Computed values

* TiNi2 (Cmcm), +2% uniaxial strain along [010], other dimensions held: MEAM (force field) (remark: doubtful: it relaxed to a cell whose proportions differ from the given one's by over 8%; without LO-TO splitting) highest zone-center phonon 295 cm⁻¹
* Zr₃S₅Te (P3m1): HSE06+D3(BJ) elastic constant C33 57.60 GPa, elastic constant C44 16.20 GPa, Poisson's ratio (Hill average) 0.221
* In₂GeTe (I-42d): DFT-PBEsol lowest optical phonon at the zone centre (negative if imaginary) 37.18 cm⁻¹
* SrIrCd₂ (Cm): DFT-PBEsol volume 24.9 Å³ per atom
* K2NaOBr (P4/mmm): MACE-MPA-0 (machine-learned potential) formation energy -1.47 eV per atom
* CaMn₂As₂ (P2₁/m): DFT-PBEsol (remark: doubtful; without LO-TO splitting) highest zone-center phonon 304 cm⁻¹
* FrPtClF₅ (Cm): DFT-r2SCAN bulk modulus 11 GPa
* SnPtGe (F-43m): DFT-PBEsol (remark: without LO-TO splitting) highest zone-center phonon 159 cm⁻¹
* ZnPbSn₂P₃Sb (P1): DFT-r2SCAN longest distance from Pb to its first shell of neighbours 2.975 Å
* La₂CuSi (Fm-3m): r²SCAN+D3(BJ) density of states within about 0.2 eV of the Fermi level 0.843 states/eV per atom, mean Fermi velocity 2.740 10⁵ m/s
* Mn₆Se₄TeS (Cm): DFT-r2SCAN mean distance from the Mn site to its 4 nearest neighbours 2.579 Å
* molybdenum(VI) oxide-II, +4.5% biaxial strain in the (001) plane, other dimensions held: DFT-HSE06 calculated band gap 3.77 eV; vs lab value: unstrained MoO3 (Pnma): optical gap 3.1 eV (commercial sample, approximate, optical absorption edge)